Simulation summary

Cd2InSbO6 (space group R3), +0.75% uniaxial strain along [0001] by r2SCAN meta-GGA => cell volume per atom 13 Å^3/atom